Computed values

At the r²SCAN+rVV10 level, the band of the Sb-H stretch of SbH2 bonded to Si (the higher in wavenumber of 2 such; one mode per cell) at the reacting site after the step SbH3(g) → SbH2* + H* (at the two atoms of one dimer (bare Si and bare Si)) on bare Si(001)-2×1 (2.4 nm² cell) (remark: the product may have lower forms) shows a harmonic wavenumber of 1914 cm-1, a Morse estimate of the anharmonic vibrational wave number of 1841 cm-1 and a harmonic wavenumber ν̃ of the deuterated analogue (D instead of H) of 1359 cm-1.